DFT results

formula, space group, system, functional, result
RbTi2Br9, P2/c, self-trapped hole, r2SCAN+rVV10, self-trapping energy EST 0.25 eV; trap level above the valence band edge 1.32 eV; energy cost of the lattice distortion 1.07 eV
C4H5N9Zn, "P2_1/c, no. 14", self-trapped electron, r2SCAN+rVV10, self-trapping energy EST 0.63 eV; trap level below the conduction band edge 1.43 eV; energy cost of the lattice distortion 0.80 eV